We ran r2SCAN on La2FeN3 (C2/c) and found that its rate of change of the band gap with pressure is -17.8 meV/GPa, its calculated ∂E$_{g}$/∂(ln V) is 2.15 eV, its calculated direct-gap volume deformation potential a$_{V}$ is 3.09 eV, its logarithmic derivative of the magnetic moment with respect to volume is 0.70 and its bulk modulus B is 121 GPa.